DFT results

Within GGA-PBEsol, randomly placed Pt atoms on Ni sites in NiAl (Pm-3m) (6.1 per 100 lattice sites, or 12% of the Ni sites) is found to have a typical Pt–Pt nearest-neighbor distance of 3.68 Å, a typical interatomic distance from platinum to the closest nickel atom of 2.85 Å, a typical interatomic distance from platinum to the closest aluminum atom of 2.54 Å, a typical Ni–Ni nearest-neighbor distance of 2.85 Å, a typical interatomic distance from nickel to the closest aluminum atom of 2.46 Å and a typical Al–Al nearest-neighbor distance of 2.81 Å.